{"compound": "Ga2PAs", "space_group": "P3m1", "system": "+1.6% biaxial strain in the (0001) plane", "method": "MACE-MPA-0+D3(BJ) (machine-learned potential)", "softest optical mode frequency at q = 0 (negative if unstable) [cm^-1]": 79.73}
{"compound": "HfZrO4", "system": "sheet, +2% uniaxial strain in its plane, at right angles to a shortest lattice vector, other dimensions held", "method": "PET-MAD-S 1.6 (machine-learned potential)", "ΔE vs. the undeformed cell [meV/atom]": 6.214, "uniaxial stress as force per unit width (positive for tension) [N/m]": 3.205}
{"compound": "TiVO4", "space_group": "I-4m2", "system": "started as F222", "method": "PBEsol+U", "density of states N(E) averaged over approximately EF ± 0.2 eV [states/eV per atom]": 0.514, "spin polarisation near the Fermi level [%]": 100, "largest local spin magnetic moment μ_spin [μB]": 1.154, "total-energy difference E − E_I-4m2 [meV/atom]": 0.00}
{"compound": "Hg6PAs", "space_group": "P-6m2", "system": "at 0.5 GPa", "method": "PBE+D3(BJ)", "lattice constant a [Å]": 5.977, "length of lattice vector c [Å]": 5.698, "D_calc [g/cc]": 12.34, "average nearest-neighbor distance ⟨dNN⟩ [Å]": 2.968, "minimum first-shell distance around As [Å]": 2.988, "first-shell As bond distance (max.) [Å]": 3.325}